Calculated properties

formula & system & functional & remark & result \\
\hline
a-In–Ga–Zn–O with cation ratio In:Ga:Zn = 1:3:6 & Zn atom (bonded to 4 O; 3.15 Å from the defect) at interstitial H (charge +1; as a hydroxyl; nearest metals Zn at 2.5 Å, Zn at 2.5 Å, Zn at 2.5 Å, In at 2.6 Å and Zn at 3.1 Å) & r2SCAN & such values missed their lab check; a learned potential made the glass & ⁶⁷Zn NMR quadrupolar coupling parameter C_Q -16.6 MHz; η (EFG) 0.71 \\
low-density amorphous InGaZnO$_{4}$ (5.24 g/cm³) & Zn atom (bonded to 4 O; 2.58 Å from the defect) at interstitial H (charge +1; as a hydroxyl; nearest metals Ga at 2.3 Å, Zn at 2.6 Å, In at 2.6 Å, Zn at 3.1 Å and Zn at 3.4 Å) & LAK on r²SCAN geometries & such values missed their lab check; a learned potential made the glass & ⁶⁷Zn NMR quadrupolar coupling parameter C_Q 32.1 MHz \\
a-In–Ga–Zn–O with cation ratio In:Ga:Zn = 1:1:4 & Zn atom (bonded to 4 O; 3.86 Å from the defect) at interstitial H (charge -1; as H on metal; nearest metals Zn at 1.7 Å, Zn at 1.7 Å, In at 2.8 Å, Ga at 3.0 Å and Zn at 3.4 Å) & HSE06 on r²SCAN geometries & such values missed their lab check; a learned potential made the glass; usually not the lowest form at this charge & ⁶⁷Zn NMR quadrupolar coupling parameter C_Q 21.0 MHz \\
amorphous In-Zn oxide (In:Zn = 1:1) & Zn atom (bonded to 4 O; 2.66 Å from the defect) at interstitial H (charge -1; as a hydroxyl; nearest metals Zn at 2.7 Å, In at 2.7 Å, In at 2.8 Å, Zn at 2.8 Å and In at 3.0 Å) & LAK on r²SCAN geometries & such values missed their lab check; a learned potential made the glass; it may ionize in a larger cell; metals trap two of the electrons, and in HSE06 such forms are almost never as stable as charge +1; includes a lasting rearrangement of the glass; the sign means little, as η is near 1 & ⁶⁷Zn NMR quadrupolar coupling parameter C_Q 26.7 MHz \\
a-In–Ga–Zn–O with cation ratio In:Ga:Zn = 5:1:3 & Zn atom (bonded to 4 O; 3.72 Å from the defect) at interstitial H (charge -1; as H on metal; nearest metals In at 1.8 Å, Zn at 1.9 Å, In at 2.3 Å, Ga at 2.5 Å and Zn at 3.4 Å) & LAK on r²SCAN geometries & such values missed their lab check; a learned potential made the glass; usually not the lowest form at this charge & ⁶⁷Zn NMR quadrupolar coupling parameter C_Q 9.9 MHz \\
amorphous In-Ga-Zn oxide (In:Ga:Zn = 3:1:1) & Zn atom (bonded to 5 O; to 4 O without the defect; 3.63 Å from the defect) at an O vacancy (charge 0; the missing O was bonded to 3 In and 1 Ga; nearest metals Ga at 1.6 Å, In at 1.8 Å, In at 2.4 Å, In at 2.7 Å and In at 3.4 Å) & HSE06 on r²SCAN geometries & such values missed their lab check; a learned potential made the glass & ⁶⁷Zn NMR quadrupolar coupling parameter C_Q 25.6 MHz \\
amorphous In-Ga-Zn oxide (In:Ga:Zn = 1:4:1) & Zn atom (bonded to 4 O at 1.91 to 2.04 Å), defect-free, quenched sample 2 & r²SCAN with semicore states & such values missed their lab check; a learned potential made the glass & ⁶⁷Zn NMR quadrupolar coupling parameter C_Q 26.6 MHz \\
amorphous In-Ga-Zn oxide (In:Ga:Zn = 4:2:3) & Zn atom (bonded to 4 O; 2.52 Å from the defect) at interstitial H (charge +1; as a hydroxyl; nearest metals Zn at 2.5 Å, In at 2.6 Å, In at 2.9 Å, In at 3.1 Å and Ga at 3.2 Å) & HSE06 on r²SCAN geometries & such values missed their lab check; a learned potential made the glass & ⁶⁷Zn NMR quadrupolar coupling parameter C_Q -20.8 MHz \\
a-In–Ga–Zn–O with cation ratio In:Ga:Zn = 2:2:1 & Zn atom (bonded to 5 O at 1.92 to 2.29 Å), defect-free, melt-quenched sample 4 & HSE06 on r²SCAN geometries & such values missed their lab check; a learned potential made the glass & ⁶⁷Zn NMR quadrupolar coupling parameter C_Q 22.0 MHz \\
a-In–Ga–Zn–O with cation ratio In:Ga:Zn = 2:1:1 & Zn atom (bonded to 4 O; 3.32 Å from the defect) at interstitial H (charge -1; as H on metal; nearest metals Zn at 1.6 Å, Ga at 1.8 Å, In at 3.0 Å, In at 3.2 Å and Zn at 3.3 Å) & LAK on r²SCAN geometries & such values missed their lab check; a learned potential made the glass; usually not the lowest form at this charge & ⁶⁷Zn NMR quadrupolar coupling parameter C_Q -18.5 MHz \\
a-In–Ga–Zn–O with cation ratio In:Ga:Zn = 5:1:6 & Zn atom (bonded to 5 O; to 4 O without the defect; 3.72 Å from the defect) at an O vacancy holding one H (charge -1; as H on metal; the missing O was bonded to 4 In; nearest metals In at 1.7 Å, In at 2.2 Å, In at 2.3 Å, In at 2.6 Å and In at 3.7 Å) & r2SCAN & such values missed their lab check; a learned potential made the glass; it may ionize in a larger cell; metals trap two of the electrons, and in HSE06 such forms are almost never as stable as charge +1 & ⁶⁷Zn NMR quadrupolar coupling parameter C_Q -26.0 MHz; η (EFG) 0.66 \\
amorphous In-Ga-Zn oxide (In:Ga:Zn = 1:1:2) & Zn atom (bonded to 5 O; 3.55 Å from the defect) at an O vacancy (charge 0; the missing O was bonded to 2 Ga and 1 Zn; nearest metals Ga at 1.6 Å, Ga at 1.6 Å, Zn at 2.4 Å, Zn at 3.2 Å and Zn at 3.6 Å) & LAK on r²SCAN geometries & such values missed their lab check; a learned potential made the glass & ⁶⁷Zn NMR quadrupolar coupling parameter C_Q 24.2 MHz \\
amorphous Ga-Zn mixed oxide with a molar Ga-to-Zn ratio of 2:1 & Zn atom (bonded to 4 O; 3.93 Å from the defect) at an O vacancy holding one H (charge +1; as H on metal; the missing O was bonded to 3 Ga; nearest metals Ga at 1.8 Å, Ga at 2.0 Å, Ga at 2.3 Å, Zn at 3.2 Å and Ga at 3.3 Å) & HSE06 on r²SCAN geometries & such values missed their lab check; a learned potential made the glass & ⁶⁷Zn NMR quadrupolar coupling parameter C_Q 39.2 MHz \\
a-In–Ga–Zn–O with cation ratio In:Ga:Zn = 10:1:1 & Zn atom (bonded to 4 O; 3.91 Å from the defect) at an O vacancy (charge 0; the missing O was bonded to 3 In; nearest metals In at 1.5 Å, In at 1.9 Å, In at 2.6 Å, In at 3.0 Å and In at 3.5 Å) & HSE06 on r²SCAN geometries & such values missed their lab check; a learned potential made the glass & ⁶⁷Zn NMR quadrupolar coupling parameter C_Q 19.7 MHz \\
amorphous In-Ga-Zn oxide (In:Ga:Zn = 3:1:2) & Zn atom (bonded to 3 O; 3.22 Å from the defect) at interstitial H (charge -1; as H on metal; nearest metals Zn at 1.7 Å, Ga at 1.8 Å, In at 2.6 Å, Ga at 3.2 Å and Zn at 3.2 Å) & r2SCAN & such values missed their lab check; a learned potential made the glass; usually not the lowest form at this charge & ⁶⁷Zn NMR quadrupolar coupling parameter C_Q -50.4 MHz; η (EFG) 0.69 \\
amorphous In-Zn mixed oxide with a molar In-to-Zn ratio of 1:3 & Zn atom (bonded to 4 O; to 5 O without the defect; 3.38 Å from the defect) at interstitial H (charge -1; as H on metal; nearest metals Zn at 1.6 Å, Zn at 1.8 Å, In at 2.2 Å, Zn at 2.6 Å and Zn at 3.4 Å) & HSE06 on r²SCAN geometries & such values missed their lab check; a learned potential made the glass; usually not the lowest form at this charge; includes a lasting rearrangement of the glass & ⁶⁷Zn NMR quadrupolar coupling parameter C_Q -17.6 MHz \\